formula	space group	functional	formation energy [eV/atom]
WAlCN	P3m1	GGA-PBEsol	-0.2
BiSb3S4Te2	Pm	rVV10	-0.3
InCaSiH	P3m1	DFT-LDA	-0.3
Sc2AsPSe6Te2	P1	GGA-PBEsol	-0.5
WV	Pm-3m	DFT-LDA	-0.1
MgScIrCu intermetallic	F-43m	HSE	-0.6
Pb4SSe2Te	R3m	HSE	-0.6
SnHf2N MAX phase	-	DFT-LDA	-1.3